Computed values

Q: What does optB88-vdW//rev-vdW-DF2 give for the reaction Ru(Me-amd)2(CO)2* + H* → Ru(Me-amd)(CO)2* + HMe-amd* on Ru(0001) (HMe-amd: N,N'-dimethylacetamidine, Me-amd: N,N'-dimethylacetamidinate) (remark: the same calculation in rev-vdW-DF2 missed its lab check; the saddle is only one stage's, and another may be higher; the barrier may be far too high, as the path may not begin at the reactant's lowest pose; DFT didn't follow the whole path)?
A: The transition-state energy relative to the separately adsorbed reactants is 1.92 eV.

Task: estimate the RPBE//rev-vdW-DF2 result for the surface step Ir(CH2CHCH2)3* + O* → Ir(CH2CHCH2)2(CH2CCH2)* + OH* on an Ir(211) slab carrying 7.7 preadsorbed O atoms per nm² (slab area 1.82 × 10⁻¹⁴ cm² per cell) (remark: the surface itself rearranges; the layer rearranges into a higher form than its reference, and a lower one may exist).
Answer: transition-state energy relative to the separately adsorbed reactants 2.92 eV

Task: estimate the optB88-vdW//rev-vdW-DF2 result for the reaction Rh(CH2CHCHCH2)* + O* → Rh(CH2CHCHCH)* + OH* on Rh(100) (remark: the same calculation in rev-vdW-DF2 missed its lab check).
Answer: transition-state energy relative to the separately adsorbed reactants 1.32 eV